Simulation summary

1. SrMg30MnO32 (space group P4/mmm, #123): r²SCAN+U shifted to the HSE06 gap direct optical absorption onset E_onset at 1 μm⁻¹ 6.16 eV, calculated energy difference ΔE (absorption onset minus band gap) 1.98 eV, direct optical absorption onset E_onset at 10 μm⁻¹ 6.70 eV, direct optical absorption coefficient α at λ = 589 nm 0.00 per μm, ideal solar cell efficiency η (thickness L = 0.5 μm, direct absorption) 0.0 %